Simulation summary

Calculations on CeNpS4 (space group No. 123) with r2SCAN yield a distance to the next valence band of its spin of 0.02 eV. Calculations on LiFePO4 (space group Pnma) with r2SCAN+U yield a distance to the next valence band of its spin of 0.00 eV. Calculations on C6H18Cl2CoN18O4 (space group No. 1) with r2SCAN+rVV10 yield a distance to the next valence band of its spin of 0.89 eV and a distance to the valence top of the other spin of 0.62 eV. Calculations on Mn2SiF8 (space group C2/m) with r2SCAN+U yield a distance to the next valence band of its spin of 0.33 eV.